DFT results

crystal & case & method & remark & nuclear quadrupole coupling constant C_Q of ⁷¹Ga [MHz] & asymmetry parameter of the nuclear quadrupole interaction \\
\hline
low-density amorphous InGaZnO$_4$ (4.75 g/cm³) & Ga atom (bonded to 4 O; 3.93 Å from the defect) at an O vacancy holding two H (charge 0; as two H on metals; the missing O was bonded to 2 In and 1 Zn; nearest metals In at 2.1 Å, In at 2.5 Å, Zn at 2.5 Å, Zn at 2.6 Å and Zn at 3.7 Å) & r²SCAN & such values missed their lab check; a learned potential made the glass & -17.2 & 0.84 \\